## Pd(111) surface, no adsorbates or surface termination groups, reaction Ti(NMe2)4 → Ti(NMe2)3* + NMe2* (dissociative adsorption), 1.05 nm² simulation cell
r2SCAN+rVV10 results
remark: crowded by its periodic images; r2SCAN+rVV10's magnetism here may be an artefact; the saddle may be that of another motion
Bader charge of the reacting Pd atom at the transition state: 0.19 e
Bader charge of the reacting Ti atom at the transition state: 1.93 e
Bader charge of the reacting N atom at the transition state: -0.95 e